Simulation summary

Crystal	System	Method	Remark	Core-level Mo 3d5/2 binding energy (from the Fermi level, calibrated to one measured line) [eV]	Core-level Mo 3d5/2 binding-energy shift (relative to the substrate's own line) [eV]
bare Mo(110)	surface Mo atom (bonded to 10 Mo, and to Zn of the adsorbate; level with the adsorbate-free surface's top heavy atom; one of 3 alike) beside intact adsorbed ZnEt2, coverage 0.89 per nm²	PBEsol ΔSCF on r²SCAN+rVV10 geometries	its lab check passed, but had no case like this; at best metastable, as a reacted form is lower	227.69	-0.21